Calculated properties

compound  space group  system  theory  remark  result
zircon-type ZrSiO₄  -  point defect Pb_Zr  DD-RSH-CAM  spin-orbit coupling matters here, and is left out  (2-/0) transition level above the valence band 4.43 eV; (2-/0) transition level below the conduction band 3.56 eV
HfZrO4  P-1  interstitial Ar, an ordered alloy  HSE06  the carriers may be the host's own; a lower state may be missing; the host's gap may be too narrow; this method missed its lab check  (0/2+) transition level above the valence band 1.70 eV; (0/2+) transition level below the conduction band 3.75 eV
ordered Mg₀.₇₅Cd₀.₂₅Te  P4̄3m  point defect Pb_Mg, alloy with an ordered atomic arrangement  G₀W₀@r2SCAN + r2SCAN+rVV10 relaxation energies  spin-orbit coupling matters here, and is left out; a charge may not be stable; the host's gap may be too narrow; not converged with the cell's size; not checked against measurements  (+/2+) double donor level above the valence band 0.50 eV
α-AlF₃  -  point defect C_Al  HSE06  a charge may not be stable; an unsure finite-size correction; the host's gap may be too narrow; this method missed its lab check  (5-/4-) transition level above the valence band 10.46 eV; (5-/4-) transition level below the conduction band 0.08 eV
ordered AlSb₀.₁₂₅As₀.₈₇₅  F4̄3m  point defect I_Sb, alloy with an ordered atomic arrangement  DD-RSH-CAM  a less sure level; may be too deep; a charge may not be stable  (+/2+) double donor level above the valence band 1.40 eV; (+/2+) double donor level below the conduction band 0.38 eV; (0/+) donor level above the valence band 1.43 eV; donor ionization energy (0/+) 0.35 eV
zinc-blende GaAs  F-43m  Ga on As's site next to a vacancy of As, in its lowest form at each charge  r²SCAN  -  (0/+) donor level above the valence band 0.16 eV; pressure coefficient of the (+1/0) transition level relative to the valence band maximum -186 meV/GPa; ∂(E_CBM − ε(+1/0))/∂P 297 meV/GPa
monoclinic ZrO2  P21/c  Cl on O's site next to Nb on Zr's site, in its lowest form at each charge  r²SCAN  not checked against measurements  (0/+) donor level above the valence band 3.22 eV; pressure coefficient of the (+1/0) transition level relative to the valence band maximum 16 meV/GPa; ∂(E_CBM − ε(+1/0))/∂P -15 meV/GPa
diamond cubic Si  Fd-3m  Pt on Si's site next to Zn on Si's site, in its lowest form at each charge  HSE06  -  acceptor ionization energy (-/0) 0.95 eV; pressure coefficient of the (0/-1) transition level relative to the valence band maximum 17 meV/GPa; ∂(E_CBM − ε(0/-1))/∂P -34 meV/GPa
α-quartz SiO2  P3221  Zr on Si's site next to interstitial Li, in its lowest form at each charge  DD-r2SCAN  not checked against measurements  (0/+) donor level above the valence band 7.75 eV; pressure coefficient of the (+1/0) transition level relative to the valence band maximum 134 meV/GPa; ∂(E_CBM − ε(+1/0))/∂P -5 meV/GPa
ZnO  -  point defect Te_O, total spin moment of 0 μB in the +6 charge state and 1 μB in the +5 charge state  HSE06  the same atoms are lower as another defect; it has rearranged away from the named sites; one charge is never the lowest (negative U); an unsure charge correction  (5+/6+) transition level above the valence band 1.16 eV; (5+/6+) transition level below the conduction band 1.39 eV
ordered Ga₀.₈₇₅Al₀.₁₂₅As  F4̄3m  point defect O_As, ordered alloy, 16e site, 1 Al + 3 Ga neighbours at a mean 2.45 Å  HSE06  spin-orbit coupling matters here, and is left out; this method missed its lab check  (-/+) transition level above the valence band 0.96 eV; (-/+) transition level below the conduction band 0.52 eV
monoclinic HfO₂  P2₁/c  (In_Hf–Hᵢ) defect complex, energetically preferred configuration in each charge state  HSE06  not checked against measurements  (0/+) donor level above the valence band 0.40 eV; pressure coefficient of the (+1/0) transition level relative to the valence band maximum -5 meV/GPa; ∂(E_CBM − ε(+1/0))/∂P 5 meV/GPa
MgZnO2  Pmc21  K on Mg's site, an ordered alloy  DD-RSH-CAM  the host's gap may be too wide; this method missed its lab check  (0/+) donor level above the valence band 1.97 eV; donor ionization energy (0/+) 3.76 eV; acceptor ionization energy (-/0) 2.53 eV; (-/0) acceptor level below the conduction band 3.20 eV
B-Nb₂O₅  -  point defect Rh_Nb  r2SCAN with HSE06 band edges  less sure for a partly filled d or f shell; the host's gap is unsure  (+/2+) double donor level above the valence band 0.75 eV; (+/2+) double donor level below the conduction band 3.31 eV; (0/+) donor level above the valence band 1.44 eV; donor ionization energy (0/+) 2.62 eV
cubic Sc₂O₃  -  (Zr_Sc–V_O) defect complex, energetically preferred configuration in each charge state  r²SCAN  its two charges lie on unlike sites or axes; not checked against measurements  (0/+) donor level above the valence band 4.03 eV; pressure coefficient of the (+1/0) transition level relative to the valence band maximum 2 meV/GPa; ∂(E_CBM − ε(+1/0))/∂P 7 meV/GPa
MgZnSe2  P-4m2  C on Zn's site, an ordered alloy  G₀W₀@r2SCAN + r2SCAN+rVV10 relaxation energies  the host's gap may be too narrow; not converged with the cell's size; not checked against measurements  (+/2+) double donor level above the valence band 1.48 eV; (0/+) donor level above the valence band 1.79 eV; acceptor ionization energy (-/0) 2.64 eV
CuAu-type In₀.₅Ga₀.₅As  -  point defect Ti_Ga, total spin moment of 0 μB in the +1 charge state and 1 μB in the 0 charge state  HSE06  -  (0/+) donor level above the valence band 0.19 eV; donor ionization energy (0/+) 0.44 eV
cubic BP  -  point defect Ir_B  HSE06  spin-orbit coupling matters here, and is left out; less sure for a partly filled d or f shell; a charge may not be stable  (+/2+) double donor level above the valence band 0.28 eV; (+/2+) double donor level below the conduction band 1.68 eV
interstitial Ge in amorphous Ta₂O₅  -  mean over the most stable site of each cell  PBEsol on r2SCAN geometries  not checked against measurements; a learned potential made the glass  (0/2+) transition level above the valence band 2.89 eV
alpha-quartz GeO2  P3121  Se on O's site  r2SCAN with HSE06 band edges  an unsure finite-size correction; a charge may not be stable; the host's gap may be too narrow  (2+/3+) triple donor level above the valence band 1.35 eV; (2+/3+) triple donor level below the conduction band 4.13 eV
antiferrodistortive SrTiO₃  -  point defect Zn_Ti, total spin moment of 1 μB in the -1 charge state and 0 μB in the -2 charge state  DD-r2SCAN  one charge is never the lowest (negative U); depends on the cell's size; the host itself traps this carrier about as well; may include a distortion of the host itself  (2-/-) double acceptor level above the valence band 0.52 eV; (2-/-) double acceptor level below the conduction band 3.23 eV
one N atom replacing one O atom in a-InGaZnO₄ cooled at a rate of 270 K ps⁻¹  -  former O site (originally 2 × Ga at 1.87/1.92 Å, 1 × In at 2.18 Å, 1 × Zn at 2.22 Å)  r²SCAN  a learned potential made the glass; not checked against measurements, and a related check on crystals missed; one site in one model; may include the glass's own relaxation; includes a lasting rearrangement of the glass  (-/+) transition level above the valence band 0.60 eV
4H-SiC  P6₃mc  fluorine substituting for carbon adjacent to vanadium substituting for silicon, energetically preferred configuration in each charge state  DD-r2SCAN  not checked against measurements  acceptor ionization energy (-/0) 2.75 eV; pressure coefficient of the (0/-1) transition level relative to the valence band maximum 4 meV/GPa; ∂(E_CBM − ε(0/-1))/∂P -1 meV/GPa
alpha-Al2O3  R-3c  Y on Al's site next to Y on Al's site, in its lowest form at each charge  HSE06  not checked against measurements  (0/+) donor level above the valence band 0.60 eV; pressure coefficient of the (+1/0) transition level relative to the valence band maximum 1 meV/GPa; ∂(E_CBM − ε(+1/0))/∂P 50 meV/GPa